Simulation summary

Compound	Symmetry	Functional	Theoretical energy gap [eV]
Mg2SeI2	P-3m1, trigonal	HISS+SOC	3.5